DFT results

Task: estimate the r2SCAN+rVV10 result for the etch step (*Si)SiF3 + HF(g) + H2O(g) → *SiH + H2O(g) + SiF4(g) (HF breaking the last Si-Si back bond, with H2O as the proton's relay) on H-covered Si(111) with one adatom bound to each topmost Si (supercell cross-section 1.15 nm²).
Answer: Si-F distance at the transition state (a bond that the reaction forms) 1.63 Å, O-H distance at the transition state (a bond that the reaction forms) 0.99 Å, Si-H distance at the transition state (a bond that the reaction forms) 2.18 Å, scissile F–H bond length in the transition structure 1.84 Å, scissile O–H bond length in the transition structure 1.07 Å and TS bond distance of the Si–Si bond cleaved in the reaction 2.76 Å

Task: estimate the r2SCAN+rVV10 result for the etch step (*O)2SiF2 + COF2(g) → (*O)SiF3 + *OCOF (COF2 breaking the Si-O back bond) on amorphous SiO2 with a surface F coverage of 4.1 nm⁻² (Si site with initial bond lengths Si-F 1.56, 1.58 Å and Si-O 1.60, 1.61 Å, breaking the 1.61 Å bond, 1.45 nm² cell) (remark: one patch of a glass that a learned potential made; one site of one small amorphous model; the surface is metastable, as it has a lower form).
Answer: Si-F distance at the transition state (a bond that the reaction forms) 1.87 Å, O-C distance at the transition state (a bond that the reaction forms) 1.64 Å, scissile F–C bond length in the transition structure 1.68 Å, scissile Si–O bond length in the transition structure 1.76 Å and transition-state imaginary frequency ν‡ (lower limit) 311 1/cm